formula & space group & case & theory & remark & result \\
\hline
single Zn-for-Co substitution 0.9 Å under the mixed Co–Si termination of CoSi(100) & - & Zn relaxes off the site & rev-vdW-DF2 & - & height h of Zn above the top atoms of the bare surface 0.58 Å; off-site displacement of Zn 1.44 Å; Zn–Si NN distance 2.41 Å; Zn–Co NN distance 2.58 Å; Zn Bader charge 0.20 e; largest host-lattice atomic displacement u_max 0.25 Å \\
Ru1 Si1 & Pm-3m & boron displaced off-center from the silicon lattice site & r²SCAN & - & relaxation volume V_rel calculated with a supercell of 216 lattice sites -2.0 Å3; nearest defect atom–Ru distance 2.14 Å; distance of the B defect atom from the centre of its site 0.83 Å; Bader charge of the B defect atom -0.14 e \\
an interstitial O2 molecule in amorphous In-Ga-Zn oxide (In:Ga:Zn = 3:1:2) & - & at a site beside a void where it rests at charge 0 as a triplet O2 molecule, with O bonded to In at 2.64 Å, and O bonded to In at 2.53 Å, In at 2.59 Å, Fermi level at the conduction band minimum, against O2 gas & HISS & a learned potential made the glass; not checked against measurements, and a related check on crystals missed; without dispersion; one site in one model & formation energy at charge 0 2.15 eV; formation energy at charge -1 0.39 eV; formation energy at charge -2 -0.83 eV \\
fifth transition state in the aqueous cleavage of the Si-O bond of Si(NH2)3-OSiH3 (a cluster model of silicon oxynitride) by water & - & 3 further explicit waters, in pure water, associative path; at this point: Si-O breaks & ωB97M-V/SMD//B3LYP-D4 & - & Wiberg bond order (WBO) of the silicon–oxygen bond to the leaving group 0.16; intrinsic atomic orbital partial charge on the central silicon atom 1.77 e; q_IAO(leaving O) -1.04 e \\
4H-SiC(0001) with a single hydrogen atom chemisorbed on each first-layer Si atom & - & etch step (*C)3SiH + CH3(g) → (*C)3Si• + CH4(g) (CH3• taking H), 0.98 nm² cell & HSE06-D3(BJ)//r2SCAN+rVV10 with a ωB97M-V cluster correction & r2SCAN+rVV10 missed its lab check on barriers; on the hexagonally stacked one of this polytype's two terraces; semilocal DFT tends to lower or remove radicals' barriers & activation barrier relative to the adsorbed reactants 0.29 eV; relative TS energy (separated reactants = 0) 0.18 eV; reverse activation barrier with respect to the adsorbed final state 0.91 eV; overall activation barrier including desorption (largest uphill energy difference from any state to a later one) 0.29 eV \\
•Ge≡Ge3 defect near the GeO2/Ge(001) interface & - & 1.5 Å into the Ge from interface 2, total charge +1, reaction: Ge-H → bare Ge + H in a nearby bond & HISS + transition-state theory with a kT/h prefactor & one path at one site in one model; a carrier stays in the bands, so the reacting atoms have another charge; not checked against measurements & common logarithm of the forward rate coefficient in s⁻¹, with zero-point correction, at 125 °C -15.6; common logarithm of the forward rate coefficient in s⁻¹, with zero-point correction, at 400 °C -3.7; common logarithm of the zero-point-corrected back-reaction rate in s⁻¹ at 125 °C 4.3; common logarithm of the zero-point-corrected back-reaction rate in s⁻¹ at 400 °C 8.0 \\
monoclinic HfO2 & P21/c & B on Hf's site, charge +1, spin 1, about C1 symmetry, nucleus: B with 3 O at 1.36 to 1.40 Å and 1 Hf at 2.55 Å, part of the defect, 3.08 Å from the atom with the most spin & DD-PBE0 on HSE06 geometries & a lower, rearranged state exists & isotropic hyperfine parameter a for ¹¹B -0.17 MHz; ¹¹B anisotropic hyperfine constant b (A∥ = a + 2b) -0.32 MHz; nuclear quadrupole coupling constant of ¹¹B 3.43 MHz; atomic spin population (Voronoi partitioning) -0.001 electrons \\
gas-phase reaction ZrMe(NMe2)3 → ZrMe(NMe2)2 + NMe2 & - & - & a collision-limit estimate on ωB97M-V//PBE0-D3(BJ) & not checked against measurements & log10 of the upper-bound first-order rate constant (s⁻¹) in the high-pressure limit at 200 °C -21.6; log10 of the upper-bound first-order rate constant (s⁻¹) in the high-pressure limit at 300 °C -14.3; log10 of the upper-bound first-order rate constant (s⁻¹) in the high-pressure limit at 400 °C -9.2 \\
isolated Mg atom on a suspended pristine 1H-MoSe2 monolayer & - & where it lands, in a periodic sheet of 81 atoms & r2SCAN+rVV10 & - & absolute HOMO level on the vacuum scale, atom side -4.44 eV; lowest unoccupied level relative to vacuum on the atom side -3.91 eV \\
the reaction NH3* → NH2* + H* on Mo(110) precovered with 8.0 O per nm² & - & 1.12 nm² cell & RPBE//rev-vdW-DF2 & not checked against measurements & reaction energy E_rxn, non-interacting separate adsorbates -0.08 eV \\
rutile-type TiO2(110) slab with 3.5 HF per nm² adsorbed on its originally bare surface & - & 1.15 nm² cell & r2SCAN+rVV10 & a rebuilt layer, which a real surface needn't reach; sensitive to the slab's thickness & ΔE_vac vs. the unmodified surface (referenced to the potential deep in the slab) 0.04 eV \\
pristine RuAl(110) & - & F atom (bonded to Al and Ru of the surface) of reacted SiF4 (split into F3Si (on Ru) and F (on Al and Ru)), coverage 1.00 per nm² & r2SCAN on r2SCAN+rVV10 geometries & other products may be lower & ground-state partial charge on F from Bader analysis -0.82 e; QTAIM charge of F in the presence of the core hole, including the hole's charge -0.10 e; increase in the adsorbate's Bader electron population with the core hole (an overestimate of the charge transfer) 0.34 \\
ferroelectric Pca2_1 Hf0.5Zr0.5O2(001) film sandwiched between Mo(110) electrodes under short-circuit conditions & - & 8 cation planes thick, ordered alloy, at +1% biaxial strain, bcc Mo strained to fit the film, abrupt single-domain model, polarization counted from cubic fluorite & RPBE on r2SCAN+rVV10 geometries & the same calculation in HSE06 missed its lab check & electron barrier height for polarization directed away from the interface 1.40 eV; electron SBH at the interface on the head side of the polarization vector 1.05 eV; Φ_p (P pointing away from the interface) 2.76 eV; p-type Schottky barrier with polarisation pointing towards the interface 3.10 eV \\
gaseous GeMeF3 & - & name: trifluoro(methyl)germane & binary-encounter-Bethe (BEB) theory on Hartree-Fock orbitals with an ωB97M-V threshold & not checked against measurements & total electron ionization cross section at 200 eV 6.79 Å²; total electron ionization cross section at 500 eV 4.37 Å²; total electron ionization cross section at 1000 eV 2.75 Å² \\
NF3 on α-cristobalite SiO2(101) with 4.9 single silanols per nm² & - & coverage 0.61 per nm², intact & RPBE-D3//r2SCAN+rVV10 & the same calculation in r2SCAN+rVV10 missed its lab check & adsorbate binding energy E_b (more negative = stronger binding) -0.11 eV \\
amorphous silicon oxycarbide with 9% C and no H (modelled as Si42C10O64) & - & one CO2 molecule, at one cell's bottleneck, in a ring of 7 Si and 7 O atoms, centred 2.27 Å from the nearest atom of the undisturbed glass, closest contact C to O 2.43 Å & rev-vdW-DF2 on r2SCAN+rVV10 geometries & not checked against measurements; the glass is a bond-switching model; for the intact gas, which may also react with the glass & E_TS − E_gas for permeation (TS: highest point of the easiest path through the glass, gas: free-gas reference state) 0.83 eV; diffusion activation energy E_D (maximum along the most favourable pathway through the glass, measured from the most stable site) 1.31 eV \\